Simulation summary

* Fe2Co3Ni3 (P-4m2): DFT-PBEsol mean density of states in a window of roughly ±0.4 eV centred on E_F 0.895 states/eV per atom, spin polarization near E_F -42.13 %, largest atomic spin magnetic moment 2.672 μB